First-principles data

We ran r2SCAN+rVV10 on a free-standing (111) slab of polar orthorhombic (Pca21) HfO2 with 5 cation layers (polar axis c, in-plane lattice relaxed, with areas as cut, with 1 × (OH⁻ added on the positive face and H⁺ added on the negative face) per 45 Å² cell) (remark: the same calculation in HSE06 missed its lab check; sensitive to the arrangement of H; the k-mesh can miss a band edge) and found that its E_vac − E_VBM(bulk) at the positive polar surface is 6.63 eV and its IP (bulk VBM, P⁻ surface) is 6.59 eV.